## C3 N1 Nb2 Sc1 Ti1 in P21/m
r2SCAN results
net moment: 0.00 μB per atom

## O6 Rb1 Ta1 Te1 in P-31c
r2SCAN results
net moment: 0.00 μB per atom

## Y2HfO5 in P-1
r2SCAN results
net moment: 0.00 μB per atom

## Au4 N3 Ti4 in R-3m
r2SCAN results
net moment: 0.00 μB per atom

## Zn4Sb2O9 in P-3c1
HSE06 results
net moment: 0.00 μB per atom

## Al1 Se3 Si2 Zr3 in P21/m
r2SCAN results
net moment: 0.00 μB per atom

## As2 Pd5 Pt3 Te14 in P-3m1
r2SCAN results
net moment: 0.00 μB per atom

## Mg4TiV3P16O48 in P-1
r2SCAN+U results
remark: the magnetic order is undecided
net moment: 0.15 μB per atom

## Ge2 Tc4 Zr1 in R-3m
r2SCAN results
remark: the magnetic order is undecided
net moment: 0.20 μB per atom

## In1 O3 Sb1 in Pnma
HSE06+D3 results
net moment: 0.00 μB per atom

## Ba1 K1 La1 O12 Sr1 Ti4 in Amm2
HSE06 results
net moment: 0.00 μB per atom

## C4 Hf1 Zr4 in I4/m
r2SCAN results
net moment: 0.00 μB per atom

## B3 Mo1 Tl1 Y1 in P-3m1
r2SCAN results
net moment: 0.00 μB per atom

## Be2 C7 Si2 Zr4 in P-3m1
r2SCAN results
net moment: 0.00 μB per atom

## Ca1 Cu1 N1 in Pmmm
r2SCAN results
net moment: 0.00 μB per atom

## Ag1 Cl6 Cs2 Nd1 in Fm-3m
r2SCAN+rVV10 results
remark: 4f moments left out
net moment: 0.00 μB per atom

## F6 O2 Sn1 Zn3 in P2/m
r2SCAN+rVV10 results
net moment: 0.00 μB per atom

## Co12 Nb2 P7 in P-6
r2SCAN results
net moment: 0.47 μB per atom

## Ir1 La1 Si3 in I4mm
r2SCAN results
net moment: 0.00 μB per atom

## Lu1 O5 W1 in C2/c
r2SCAN+U results
remark: the magnetic order is undecided
net moment: 0.14 μB per atom

## Au2 Hf4 Zn1 in Cmmm
r2SCAN results
net moment: 0.00 μB per atom

## Cu1 Nb3 O12 Th2 in C2/c
r2SCAN results
net moment: 0.00 μB per atom

## stannite Cu2HgGeS4
r2SCAN results
net moment: 0.00 μB per atom

## Cu1 Pt1 S2 in Pmmm
r2SCAN results
net moment: 0.00 μB per atom